{"formula": "α-cristobalite SiO2(101) with 4.9 single silanols per nm²", "case": "etch step (*O)3Si(OH) + HF(g) + HF(g) → (*O)3SiF + HF(g) + H2O(g) (HF replacing OH, with a second HF as the proton's relay), 1.63 nm² cell", "xc": "transition-state theory on HSE06-D3(BJ)//r²SCAN+rVV10", "remark": "r2SCAN+rVV10 missed its lab check on barriers; the products lie above the transition state", "lg(k/s⁻¹) at 25 °C, reactant already adsorbed": -3.0, "lg(k/s⁻¹) at 250 °C, reactant already adsorbed": 3.2, "lg(k/s⁻¹) at 600 °C, reactant already adsorbed": 6.4}
{"formula": "free-standing α-Al2O3(0001) slab (corundum, R-3c) with 8 cation layers", "case": "indexed with a = 4.8 Å, b = 4.8 Å, c = 13.0 Å, coverage of 2 H2O per 20 Å² on each surface", "xc": "r²SCAN+rVV10", "remark": "not checked against measurements; some molecules are loosely bound and turn easily; sensitive to the arrangement of H; the k-mesh can miss a band edge", "two-surface average ionization energy (IE) [eV]": 7.19, "electron affinity E_vac − EC (avg. of both sides) [eV]": 1.25, "calculated VBM–CBM gap (counting any surface states) [eV]": 5.94}
{"formula": "clean In0.5Ga0.5As(110)", "case": "etch step *AsH2 + *AsH → *As + AsH3(g) (AsH3 forming from AsH2 and a neighbouring AsH; once the site has reacted with 3 HF), surface area of 1.46 nm² per cell", "xc": "HSE06-D3(BJ)//r²SCAN+rVV10", "remark": "not checked against measurements; a better way to the gas may need less; a higher saddle may lie on the way; the alloy is an ordered stand-in; the initial surface may have a lower form; the saddle covers only a later part of the step", "largest cumulative energy rise from any state to a later one on the reaction and desorption pathway [eV]": 1.79}
{"formula": "the gas-phase ion-pair formation e⁻ + ScHEt2 → ScHEt⁺ + C2H5⁻ + e⁻", "xc": "r²SCAN-D4//ωB97X-D3(BJ)", "remark": "not checked against measurements", "thermochemical threshold at 0 K [eV]": 8.97}
{"formula": "a-InGaO (In:Ga = 1:1)", "case": "Ga atom (neighbours O at 1.79, 1.84 and 1.85 Å; H at 1.60 Å; nearest metal Ga at 2.98 Å; 1.6 Å from the defect) at an O vacancy holding one H (charge +1; as H on metal; the missing O was bonded to 2 In and 1 Ga; nearest metals Ga at 1.7 Å, In at 2.1 Å, In at 2.8 Å, Ga at 3.1 Å and Ga at 3.2 Å)", "xc": "r2SCAN", "remark": "such values missed their lab check; a learned potential made the glass", "quadrupole interaction constant C_Q of the ⁷¹Ga nucleus [MHz]": 7.0, "EFG asymmetry parameter η": 0.50}
{"formula": "bare Ru(0001)", "case": "bis(ethylcyclopentadienyl)ruthenium adsorbed on a full inhibitor layer of ethanethiol (bound by EtSH → C2H5S* + ½ H2; 6.3 per nm²), 1.57 nm² cell", "xc": "transition-state theory on rev-vdW-DF2//r²SCAN+rVV10", "remark": "not checked against measurements; with estimated vibrations", "log10[k_des,mol (s⁻¹)] at 150 °C": 12.6}
{"formula": "thermal ALD of Mo on Mo(111) from MoCl5, then N2H4", "case": "doses: 10 Pa for 2 s then 100 Pa for 10 s, with 5 s purges", "xc": "a mean-field microkinetic model on r²SCAN+rVV10//rev-vdW-DF2 (worse than guessing on published processes)", "remark": "this model missed its lab check; saturation is unsure, as dense layers rebuild the surface; etching; that may be false, as this functional puts deposition too far uphill", "net GPC (Mo, 300 °C) [atoms/nm²]": -1.0, "net GPC (Mo, 400 °C) [atoms/nm²]": -0.42}
{"formula": "gas-phase dissociation Me2O → CH2OMe + H", "case": "parent molecule: dimethyl ether", "xc": "B2GP-PLYP-D3(BJ)//ωB97X-D3(BJ)", "remark": "not checked against measurements", "BDE(0 K) [eV]": 3.98}
{"formula": "near-interfacial V_O in an amorphous HfO2/InGaZn4O7 bilayer, both layers amorphous", "case": "0.2 Å into the amorphous HfO2 from interface 1, total charge 0, reaction: the O vacancy + H2 → 2 H on its cations", "xc": "HISS", "remark": "one path at one site in one model; not checked against measurements", "EFS − EIS [eV]": -1.75}
{"formula": "amorphous InGaZnO4 quenched at 3 K/ps", "case": "O atom (bonded to 1 In, 1 Ga and 1 Zn at 1.91 to 2.13 Å), pristine structure from quench run 2", "xc": "HSE06 on r²SCAN geometries", "remark": "such values missed their lab check; a learned potential made the glass; the sign means little, as η is near 1", "¹⁷O QCC (C_Q) [MHz]": -2.96}
{"formula": "single W adatom on free-standing pristine graphene under 6% biaxial tensile strain", "xc": "rev-vdW-DF2 on r²SCAN+rVV10 geometries", "remark": "the same calculation in r2SCAN+rVV10 missed its lab check", "binding energy at the global-minimum site with respect to the free atom, positive if bound [eV]": 1.63, "saddle-point energy for permeation relative to the free atom [eV]": 0.59}
{"formula": "YMgCu4", "sg": "F-43m", "case": "structure optimized with r2SCAN", "xc": "LAK", "ρ₀λ figure of merit in the constant-mean-free-path approximation [×10⁻¹⁶ Ω m²]": 13.3}
{"formula": "gaseous Pt(O2CH)", "case": "name: (formato)platinum", "xc": "PBE0-D3(BJ)//ωB97X-D3(BJ)", "remark": "not checked against measurements", "adiabatic IE [eV]": 8.53, "E(neutral) − E(anion) with both at the neutral equilibrium geometry [eV]": 1.62, "adiabatic electron affinity (rearranged anion) [eV]": 2.24, "vertical electron detachment energy of the rearranged anion [eV]": 2.67}
{"formula": "bare (110)-oriented tungsten surface", "case": "C atom (in C10H9ClHf; bonded to H, 2 C and Hf, and to W of the surface; one of 2 alike) of reacted HfCp2Cl2 (split into C10H9ClHf (on W), H (on W) and Cl (on W)), adsorption density 0.88 nm⁻²", "xc": "RPBE ΔSCF on r²SCAN+rVV10 geometries", "remark": "its lab check passed, but had no case like this; other products may be lower", "Fermi-referenced C 1s XPS binding energy calibrated to a single measured peak [eV]": 284.73}
{"formula": "aqueous-phase Ge–Cl scission of Ge(OH)3-Cl by HF", "case": "3 additional explicit water molecules, 1 M etchant, associative mechanism", "xc": "ωB97M-V/C-PCM//B3LYP-D4", "remark": "this method missed its lab check", "maximum Gibbs energy rise from the reactants or any minimum to a later transition state at 25 °C [kJ/mol]": 35.6, "log10 of the Eyring rate constant per bond (s⁻¹) at 25 °C and 1 M etchant": 6.5}
{"formula": "Cu (111), bare", "case": "reaction ethanedithiol → C2H5S2* + H* (by S-H scission; ethanedithiol = 1,2-ethanedithiol), A = 0.88 nm² per cell", "xc": "RPBE//r²SCAN+rVV10", "remark": "not checked against measurements", "reaction energy from the separated reactants to the adsorbed products, with the surface annealed [eV]": -0.30}
{"formula": "rutile TiO2 with 2 Gd_Ti and 1 V_O per 16-f.u. cell", "case": "stress-free P1 phase, most stable arrangement tested, ideal rutile frame with a ≤ b, single-domain state at fixed strain and 0 K", "xc": "r²SCAN+rVV10 with PBEsol's Born charges and ε∞", "remark": "this method missed its lab check; the rutile cell is partly reconstructed; the rutile cell can't hold a distortion that may lower it; the cell is polar, so this may be a frozen ferroelectric's response; undoped rutile TiO2 comes out much too soft", "lowest principal static k-value": 36.1, "intermediate principal static relative permittivity": 78.1, "largest eigenvalue of the static dielectric tensor": 129}
{"formula": "Ta3N5 (amorphous)", "case": "reaction Ta-N + HF → Ta-F + H-N of one molecule with one Ta-N bond, at one 2.16 Å bond picked as typical, with the attacked Ta bonded to 7 N, and the leaving N to 4 Ta at angles of 101°, 102° and 138° to the bond, in the product", "xc": "r²SCAN+rVV10", "remark": "a learned potential made the glass; other bonds change too; the molecule falls apart with no barrier; the search may have missed a lower form", "Bader charge on the attacked Ta atom [e]": 2.63, "atoms-in-molecules (AIM) net charge of the leaving nitrogen [e]": -1.52, "QTAIM charge of the molecule's F atom [e]": -0.79, "Bader charge on the transferred H atom [e]": 0.43}
{"formula": "gaseous CF3O⁻", "case": "anion of: trifluoromethoxy radical", "xc": "ωB97M-V//ωB97X-D3(BJ)", "spin multiplicity of the ground state": 1}
{"formula": "gas-phase conversion of SiH2I2 to SiHI2OCH3 via protonolysis by CH3OH with release of H2", "xc": "ωB97X-D3(BJ)", "ΔrS(298 K, 1 bar) [J/(mol K)]": -42.4, "ΣZPE(products) − ΣZPE(reactants) [kJ/mol]": -16.6}
{"formula": "amorphous silicon nitride with excess silicon and 13 at.% incorporated H (SiN:H, simulated as Si52N56H16)", "case": "reaction Si-N + HF → Si-F + H-N of one molecule with one Si-N bond, at one 1.71 Å bond picked as typical, with the attacked Si bonded to 1 H and 3 N, and the leaving N to 3 Si at angles of 115° and 118° to the bond, with the molecule beside it, before it reacts", "xc": "r²SCAN+rVV10", "remark": "the glass is a bond-switching model", "Bader charge on the attacked Si atom [e]": 2.99, "atoms-in-molecules (AIM) net charge of the leaving nitrogen [e]": -2.33, "QTAIM charge of the molecule's F atom [e]": -0.81, "Bader charge on the transferred H atom [e]": 0.69}
{"formula": "otherwise H-terminated 4H-SiC(0001) with bilayer steps", "case": "reaction C2H2(g) → C2H2* (addition to dangling bonds; one C atom bonds to each site) at two neighbouring atoms of a step's edge (bare C and bare C), A = 2.62 nm² per surface cell", "xc": "transition-state theory on r²SCAN+rVV10", "remark": "this method missed its lab check on barriers; a spin crossing wasn't calculated", "log₁₀ of the rate of crossing the barrier from the gas, per free site, in s⁻¹, at p = 1 Torr and T = 1100 °C": 2.8, "log₁₀ of the rate of crossing the barrier from the gas, per free site, in s⁻¹, at p = 1 Torr and T = 1350 °C": 3.0, "log₁₀ of the rate of crossing the barrier from the gas, per free site, in s⁻¹, at p = 1 Torr and T = 1600 °C": 3.2}
{"formula": "a-InZnO (In:Zn = 1:5)", "case": "O atom (bonded to 1 In and 3 Zn; 3.87 Å from the defect) at interstitial H (charge +1; as a hydroxyl; nearest metals Zn at 2.4 Å, Zn at 2.5 Å, Zn at 2.5 Å, Zn at 2.6 Å and Zn at 2.7 Å)", "xc": "r2SCAN", "remark": "such values missed their lab check; a learned potential made the glass; includes a lasting rearrangement of the glass", "¹⁷O QCC (C_Q) [MHz]": -1.61, "EFG asymmetry parameter η": 0.25}
{"formula": "the reaction SiF3* → SiF2* + F* on Si-terminated TaSi2(10-12)", "xc": "harmonic transition-state theory on r²SCAN+rVV10//rev-vdW-DF2", "remark": "the same calculation in rev-vdW-DF2 missed its lab check on barriers", "decadic logarithm of the forward rate coefficient in s⁻¹ at 200 °C": 8.1, "decadic logarithm of the forward rate coefficient in s⁻¹ at 300 °C": 9.1, "decadic logarithm of the forward rate coefficient in s⁻¹ at 400 °C": 9.8}